Simulation summary

1. monoclinic W3Ti (100) surface (C2/m), 8.9 Å film: DFT (LDA) workfunction 4.64 eV
2. orthorhombic ordered CdSe0.75Te0.25 (Amm2): DFT-PBE volume 31.4 Å^3/atom
3. orthorhombic Cu2Ni (010) surface (Immm), 8.8 Å film: DFT-r2SCAN (remark: doubtful) average DOS within approximately ±0.2 eV of the Fermi level 0.698 states/eV per atom
4. cubic ordered Sn0.625Ge0.375 (P-43m): GFN1-xTB (tight binding) enthalpy of mixing ΔH_mix with respect to pure Fd-3m germanium and Fd-3m tin -199.1 meV/atom
5. hexagonal Nb5TaN6 (P-6): DFT-PBE (remark: doubtful) average DOS within approximately ±0.4 eV of the Fermi level 0.142 states/eV per atom
6. orthorhombic CrTiH (110) surface (Amm2), 7.5 Å film: DFT-PBEsol (remark: doubtful) film thickness t from the outermost nuclear positions 6.571 Å, shortest interatomic distance 1.677 Å
7. monoclinic BiSbTe3 (P2/m): PBE+D3(BJ) Voigt–Reuss–Hill shear modulus 23.57 GPa, E_VRH 58.36 GPa
8. monoclinic SiO2 (010) surface (Cc), 8.8 Å film: PET-OMat-S (machine-learned potential) γ_surf 1.73 J/m2; vs measured: SiO2 (amorphous): mean surface energy = 0.27 J/m² (surface enthalpy)
9. Sc3Al2N5 (R-3m), Hf substituting for Sc (site 1 of 2), 11.1% Hf: DFT-PBE calculated width of the largest electronic gap close to EF 0.396 eV, calculated HOMO-LUMO energy gap ΔEHL 0.000 eV
10. orthorhombic Ga3PAsSb (Imm2): PET-OMAD-S (machine-learned potential) (remark: without LO-TO splitting) ω_max(Γ) 326 cm^-1
11. 4H-CdI2, atomically thin sheet, 2 layers: PBE+D3(BJ) IP 6.25 eV
12. rhombohedral ordered In0.6Al0.4P (R3m): PET-OMAD-S (machine-learned potential) formation energy per atom -0.33 eV atom⁻¹
13. tetragonal TaLuO4 (I41/amd): DFT-PBEsol conduction-band effective mass 0.52 m₀
14. rhombohedral AlGaO3 (11-20) surface (R3c), 4.9 Å film: DFT-PBE EA 4.88 eV
15. triclinic Al8GaInAs10 (P1): DFT-PBEsol calculated width of the largest electronic gap close to EF 1.118 eV, calculated HOMO-LUMO energy gap ΔEHL 1.118 eV
16. tetragonal AgTh2 (I4/mcm): PET-MAD-S 1.6 (machine-learned potential) (remark: without LO-TO splitting) ω_max(Γ) 167 cm^-1
17. hexagonal NiCe2Si3 (P-6m2): DFT-PBEsol volume 18.5 Å^3/atom
18. tetragonal ScTh (P4/mmm): PET-MAD-S 1.6 (machine-learned potential) volume 28.6 Å^3/atom
19. monoclinic ordered Ge0.25Si0.75 (100) surface (C2/m), 6.3 Å film, hydrogen-capped: DFT-PBE IP 4.87 eV
20. cubic Ru2NbTi (Fm-3m): DFT (LDA) (remark: doubtful: it includes the strain energy of another functional's geometry) formation energy per atom -0.45 eV atom⁻¹
21. orthorhombic SnMg14Sb (Amm2), Sb_Mg⁰ (site 5 of 7), 32-atom cell, from the pure elements: DFT (LDA) (remark: doubtful: it includes the strain energy of another functional's geometry) E_form -0.42 eV
22. diamond cubic Si (Fd-3m): PBE0 calculated energy gap 1.90 eV; vs measured: band gap = 1.14 eV (diamond, 298 K)
23. orthorhombic Ru3OsB8 (Amm2), Fe_Ru (site 2 of 2), 1 in 9: DFT-r2SCAN average DOS within approximately ±0.4 eV of the Fermi level 0.220 states/eV per atom
24. Ge3STe2 (Cm), neutral S-on-Ge antisite (site 3 of 3), 24-atom cell, from the pure elements: PET-OMat-S (machine-learned potential) E_form 1.12 eV
25. elpasolite InAgCs2Cl6, V_Cl⁰, 30-atom cell, from the pure elements: DFT-PBEsol E_form 2.37 eV
26. orthorhombic SnTiTe4 (Imma): PBE+rVV10L average DOS within approximately ±0.4 eV of the Fermi level 0.637 states/eV per atom
27. TlIn (R-3m): PET-OMat-S (machine-learned potential) volume 29.0 Å^3/atom
28. rhombohedral Mn2TiB6 (R-3m), V_Mn⁰, 36-atom cell: DFT-PBE mean radial shift ⟨Δr⟩ of the defect's first neighbours (negative if inward) -0.033 Å, largest displacement of a host atom 0.044 Å
29. orthorhombic AlRbO2 (Pna21): DFT-PBE a-axis length 5.689 Å, b-axis length 7.959 Å, lattice parameter c 5.702 Å, theoretical density 3.716 g cm⁻³, nearest-neighbor distance averaged over all atoms 2.067 Å, shortest interatomic distance 1.773 Å
30. monoclinic SnNbSeS3 (Pm): PET-OMat-S (machine-learned potential) (remark: doubtful: it includes the strain energy of another functional's geometry) formation energy per atom -0.58 eV atom⁻¹
31. tetragonal Zr2TiHfO8 (I-42m), Ti_Zr⁰, 24-atom cell: DFT-r2SCAN calculated width of the largest electronic gap close to EF 3.532 eV, calculated HOMO-LUMO energy gap ΔEHL 3.532 eV
32. hexagonal ZrSiC2 (11-20) surface (P63mc), 5.0 Å film: DFT-PBEsol IP 3.85 eV